Computed values

Calculations on the activated complex through which W(CH₃)₃F₃ and Al(CH₃)₃ exchange ligands in the gas phase to form W(CH₃)₄F₂ and Al(CH₃)₂F (reaction step 2 of 2 on the singlet potential energy surface) with ωB97X-D3(BJ) yield a Al-F distance (bond that the reaction forms) of 1.72 Å and a Al-F Mayer bond order (bond that the reaction forms) of 0.82.